Crystal, Case, Method, Remark, Result
reaction of [Sn(H2O)5]²⁺ with C2H3N3 in water to give [Sn(C2H3N3)(H2O)3]²⁺ and 2 H2O, "ligand, in any protonation state: 1,2,4-triazole", DLPNO-CCSD(T)/CBS//B3LYP-D4 plus ωB97M-V/SMD solvation with no outer waters, the same calculation in ωB97M-V/SMD missed its lab check; the method's mean absolute error on like measurements is 9.5 log units, log10 of the binding constant at 25 °C 2.5
the aqueous equilibrium [Al(H2O)6]³⁺ + NH2OH ⇌ [Al(NH2OH)(H2O)5]³⁺ + H2O, "ligand, in any protonation state: hydroxylamine", r2SCAN-D4/SMD//B3LYP-D4 with no outer waters, the same calculation in ωB97M-V/SMD missed its lab check; the method's mean absolute error on like measurements is 8.8 log units, log10 of the binding constant at 25 °C 5.6
complexation equilibrium [Pd(H2O)4]²⁺ + Cl⁻ ⇌ [PdCl(H2O)3]⁺ + H2O in water, -, r2SCAN-D4/SMD//B3LYP-D4 with no outer waters, the same calculation in ωB97M-V/SMD missed its lab check; the method's mean absolute error on like measurements is 8.8 log units, log10 of the binding constant at 25 °C 18.3
reaction [Ba(H2O)9]²⁺ + C6H4O2²⁻ ⇌ [Ba(C6H4O2)(H2O)7] + 2 H2O in aqueous solution, "ligand, in any protonation state: catecholate", PBE0-D3(BJ)/SMD//B3LYP-D4 with 12 explicit outer waters, the same calculation in ωB97M-V/SMD missed its lab check; the method's mean absolute error on like measurements is 2.2 log units, log10 of the binding constant at 25 °C 7.2
reaction [Fe(NH3)2(H2O)4]³⁺ + NH3 ⇌ [Fe(NH3)3(H2O)3]³⁺ + H2O in aqueous solution, -, ωB97M-V/C-PCM//B3LYP-D4 with no outer waters, the same calculation in ωB97M-V/SMD missed its lab check, log10 of the binding constant at 25 °C 7.2
reaction [Bi(H2O)8]³⁺ + HPO4²⁻ ⇌ [Bi(H2PO4)(OH)(H2O)4]⁺ + 3 H2O in aqueous solution, "ligand, in any protonation state: phosphate", PBE0-D3(BJ)/SMD//B3LYP-D4 with no outer waters, the same calculation in ωB97M-V/SMD missed its lab check; the method's mean absolute error on like measurements is 8.8 log units, log10 of the binding constant at 25 °C 23.1
reaction [In(H2O)6]³⁺ + C5H5N ⇌ [In(C5H5N)(H2O)5]³⁺ + H2O in aqueous solution, "ligand, in any protonation state: pyridine", ωB97M-V/SMD//B3LYP-D4 with 12 explicit outer waters plus a DLPNO-CCSD(T) correction found without them, the same calculation in ωB97M-V/SMD missed its lab check; the method's mean absolute error on like measurements is 2.3 log units, log10 of the binding constant at 25 °C 5.9
reaction [Cu(HO2)(H2O)4]⁺ + HO2⁻ ⇌ [Cu(HO2)2(H2O)3] + H2O in water, "ligand, in any protonation state: peroxide", ωB97M-V/C-PCM//B3LYP-D4 with no outer waters, the same calculation in ωB97M-V/SMD missed its lab check, log10 of the binding constant at 25 °C 17.5
the aqueous equilibrium [Ag(H2O)4]⁺ + C2H8N2 ⇌ [Ag(C2H8N2)(H2O)2]⁺ + 2 H2O, "ligand, in any protonation state: ethylenediamine", ωB97M-V/SMD//B3LYP-D4 with 12 explicit outer waters, this method missed its lab check; the method's mean absolute error on like measurements is 1.8 log units; a structure keeps a stray imaginary mode, log10 of the binding constant at 25 °C 4.8; standard Gibbs energy of reaction at 25 °C -27.5 kJ/mol
reaction [Ag(H2O)4]⁺ + C3H4N2 ⇌ [Ag(C3H4N2)(H2O)2]⁺ + 2 H2O in water, "ligand, in any protonation state: pyrazole", r2SCAN-D4/SMD//B3LYP-D4 with 12 explicit outer waters, the same calculation in ωB97M-V/SMD missed its lab check; the method's mean absolute error on like measurements is 1.9 log units, log10 of the binding constant at 25 °C 3.6
formation of [Ru(C3H5O3)(H2O)4]²⁺ and 2 H2O from [Ru(H2O)6]³⁺ and C3H5O3⁻ in aqueous solution, "ligand, in any protonation state: L-lactate", LC-ωPBE-D3(BJ)/SMD//B3LYP-D4 with no outer waters, the same calculation in ωB97M-V/SMD missed its lab check; the method's mean absolute error on like measurements is 8.8 log units, log10 of the binding constant at 25 °C 14.8
the aqueous equilibrium [Ru(H2O)6]²⁺ + NH3 ⇌ [Ru(NH3)(H2O)5]²⁺ + H2O, -, r2SCAN-D4/SMD//B3LYP-D4 with 12 explicit outer waters, the same calculation in ωB97M-V/SMD missed its lab check; the method's mean absolute error on like measurements is 1.9 log units; a structure keeps a stray imaginary mode, log10 of the binding constant at 25 °C 9.8
complexation reaction [AuCl(H2O)] + Cl⁻ ⇌ [AuCl2]⁻ + H2O in aqueous solution, -, PBE0-D3(BJ)/SMD//B3LYP-D4 with 12 explicit outer waters, the same calculation in ωB97M-V/SMD missed its lab check; the method's mean absolute error on like measurements is 2.2 log units, log10 of the binding constant at 25 °C 5.9
reaction [Fe(H2O)6]³⁺ + C3H3NS ⇌ [Fe(C3H3NS)(H2O)5]³⁺ + H2O in aqueous solution, "ligand, in any protonation state: thiazole", LC-ωPBE-D3(BJ)/SMD//B3LYP-D4 with no outer waters, the same calculation in ωB97M-V/SMD missed its lab check; the method's mean absolute error on like measurements is 8.8 log units, log10 of the binding constant at 25 °C 2.9
the aqueous equilibrium [TiCl2(H2O)4]²⁺ + Cl⁻ ⇌ [TiCl3(H2O)3]⁺ + H2O, -, r2SCAN-D4/SMD//B3LYP-D4 with no outer waters, the same calculation in ωB97M-V/SMD missed its lab check; the method's mean absolute error on like measurements is 8.8 log units, log10 of the binding constant at 25 °C 16.5
aqueous complex formation ([Sn(H2O)5]^2+ + H2PO4^- = [Sn(H2PO4)(H2O)4]^+ + H2O), "ligand, in any protonation state: phosphate", PBE0-D3(BJ)/SMD//B3LYP-D4 with no outer waters, the same calculation in ωB97M-V/SMD missed its lab check; the method's mean absolute error on like measurements is 8.8 log units, log10 of the binding constant at 25 °C 8.6